formula & case & method & remark & log10 of the forward rate per vacant site (s⁻¹) from the gas at a reactant partial pressure of 1 Torr and 25 °C & log10 of the forward rate per vacant site (s⁻¹) from the gas at a reactant partial pressure of 1 Torr and 250 °C & log10 of the forward rate per vacant site (s⁻¹) from the gas at a reactant partial pressure of 1 Torr and 600 °C & log10 k (k in s⁻¹, reaction from the adsorbed state, 25 °C) & log10 k (k in s⁻¹, reaction from the adsorbed state, 250 °C) & log10 k (k in s⁻¹, reaction from the adsorbed state, 600 °C) \\
\hline
SiO2 (amorphous, free surface OH: 1.4 nm⁻²) & etch step (*O)3Si(OH) + HCl(g) → (*O)2SiCl(OH) + *OH (HCl breaking the Si-O back bond), at the Si atom initially coordinated to four O atoms at 1.62, 1.63, 1.65 and 1.66 Å, breaking the 1.66 Å bond, 1.45 nm² supercell & transition-state theory on rev-vdW-DF2//r2SCAN+rVV10 & r2SCAN+rVV10 missed its lab check on barriers; one patch of a glass that a learned potential made; one site of one small amorphous model; the surface is metastable, as it has a lower form & -6.5 & -2.7 & -0.6 & -2.1 & 4.1 & 7.4 \\